DFT results

At the HSE06 on r2SCAN+rVV10 geometries level, wurtzite GaN with Mg on 37.5% of the cation sites and W on 12.5% of the cation sites (stress-free, one quasi-random Ga24Mg18W6N48 cell) (remark: this method missed its lab check) shows a theoretical electronic band gap (counting any defect levels) of 0.94 eV.